Relaxed structures from a DFT study of an O vacancy holding one H in amorphous In-Sn oxide (In:Sn = 1:1)

They can include metastable forms and reference structures, such as a clean host or a free molecule. Learned potentials proposed many of the starting structures, and made any amorphous part.

A periodic cell (HIn28O97Sn28, charge +1), relaxed in HSE06:
154
Lattice="12.6152 0 0 0 12.6152 0 0 0 12.6152" pbc="T T T"
O 7.246 12.464 0.058
O 6.539 6.243 0.18
O 1.997 10.059 0.303
In 8.422 1.502 0.47
O 3.57 5.842 0.628
In 8.022 7.803 0.594
In 1.034 11.901 0.569
In 3.719 2.674 0.711
Sn 10.442 10.318 0.652
In 6.711 4.223 0.768
O 4.541 10.98 0.769
Sn 12.562 2.949 0.862
O 1.927 3.59 0.851
O 4.088 8.4 1.034
O 11.523 11.975 1.049
In 5.447 0.124 1.097
O 1.073 7.363 1.094
O 12.137 9.335 1.126
H 9.224 3.928 1.199
O 12.425 4.914 1.279
Sn 1.752 5.532 1.392
O 6.701 2.211 1.537
In 10.604 5.98 1.566
Sn 5.135 6.756 1.628
O 0.869 1.192 1.81
O 9.477 4.276 2.086
Sn 3.399 10.03 2.099
O 6.669 7.926 2.19
O 9.203 10.387 2.227
O 9.477 1.039 2.252
O 9.401 7.534 2.299
O 4.083 1.43 2.371
O 5.57 4.851 2.353
O 2.202 11.601 2.369
Sn 11.53 0.838 2.457
Sn 0.241 8.395 2.769
O 11.879 6.699 3.103
O 6.414 12.507 3.137
O 2.085 8.853 3.186
O 2.191 5.495 3.338
In 8.423 12.127 3.336
In 2.284 0.698 3.444
In 5.83 1.989 3.546
O 4.604 7.024 3.557
Sn 9.617 8.92 3.729
O 11.584 9.597 3.75
O 4.706 10.163 3.688
In 9.338 3.131 3.848
O 11.296 2.376 3.866
O 12.4 12.511 3.946
In 6.114 8.432 4.08
O 1.622 2.537 4.234
O 7.303 3.366 4.369
In 5.601 5.106 4.427
O 4.381 3.354 4.537
In 2.789 7.294 4.452
O 7.968 9.2 4.746
O 9.731 11.168 4.73
O 10.073 4.876 4.794
Sn 2.528 4.202 4.915
O 8.686 1.072 5.002
Sn 11.699 6.099 5.039
O 6.97 6.45 4.978
O 0.626 7.484 5.141
In 5.255 11.608 5.144
O 10.222 7.634 5.228
Sn 11.768 11.113 5.181
O 3.292 0.173 5.27
Sn 12.568 2.57 5.379
O 0.428 4.559 5.38
O 5.767 1.126 5.56
O 3.696 5.721 5.641
O 1.115 10.816 5.776
In 8.669 6.009 5.971
O 2.902 8.577 6.003
O 5.689 8.977 6.012
O 7.104 11.365 6.195
In 7.434 2.392 6.277
O 0.86 1.06 6.432
Sn 8.967 12.199 6.416
In 4.159 2.018 6.557
Sn 1.045 8.891 6.609
O 11.695 9.581 6.599
O 11.009 12.407 6.583
Sn 7.469 9.417 6.819
O 2.797 3.576 6.876
Sn 2.327 12.008 6.904
O 11.414 2.694 7.034
O 10.942 6.106 6.993
O 5.751 3.315 7.226
O 8.295 4.302 7.239
O 4.263 11.089 7.212
O 8.587 7.744 7.369
Sn 10.612 8.108 7.421
In 4.242 8.829 7.527
O 9.153 10.464 7.518
O 8.439 1.127 7.683
In 3.897 5.269 7.701
Sn 12.094 0.882 7.875
O 5.941 6.264 8.037
O 3.337 0.77 8.132
O 0.177 7.808 8.072
O 2.185 9.815 8.076
In 11.064 4.452 8.274
O 2.995 6.972 8.415
O 6.222 9.055 8.488
O 0.919 12.043 8.518
Sn 6.738 4.46 8.552
O 0.423 5.041 8.908
In 4.791 11.864 9.126
O 10.9 0.155 9.305
O 0.368 2.08 9.284
O 10.585 8.869 9.291
O 5.957 0.927 9.515
O 4.78 4.392 9.5
Sn 1.248 6.897 9.508
In 10.049 10.871 9.5
Sn 8.028 1.148 9.623
O 10.109 5.897 9.598
Sn 6.74 7.435 9.574
O 8.07 11.747 9.666
O 10.242 3.251 9.79
Sn 1.465 10.386 9.802
O 7.41 3.038 9.904
In 1.996 0.8 10.016
O 7.437 5.538 10.114
Sn 1.219 3.801 10.217
O 2.971 11.576 10.289
In 4.993 2.475 10.514
O 2.794 2.651 10.503
O 8.264 8.128 10.59
O 2.008 8.521 10.568
O 5.646 10.731 10.622
In 11.37 1.564 10.833
Sn 9.087 4.549 10.811
O 2.168 5.519 10.789
Sn 10.243 7.504 10.799
O 5.092 7.555 10.752
O 12.323 7.3 11.034
O 12.558 10.271 11.031
O 9.301 1.211 11.234
In 4.277 5.681 11.22
Sn 7.507 10.948 11.42
O 12.413 3.357 11.521
O 0.598 0.565 11.587
O 9.56 10.957 11.608
In 4.904 9.377 12.018
O 4.437 1.179 12.134
O 5.029 3.854 12.138
O 9.71 5.972 12.213
Sn 0.723 8.682 12.181
O 8.47 3.56 12.469
O 9.993 8.503 12.532
O 6.969 9.482 12.576
